Simulation summary

* Pt diffusion along the coincidence interface of Rh(111) with O-terminated α-quartz SiO2(0001), matched at 13:4 surface cells, rotated by 13.9°, SiO2 strained by -1.5% and -1.5%: RPBE (remark: the same calculation in r2SCAN missed its lab check; an idealized interface) migration energy of the substitutional platinum–rhodium vacancy complex along [-101] 2.01 eV, migration energy of the substitutional platinum–rhodium vacancy complex along [1-21] 2.01 eV, platinum interstitial or interstitialcy migration barrier in the [-101] direction 2.17 eV, platinum interstitial or interstitialcy migration barrier in the [1-21] direction 2.17 eV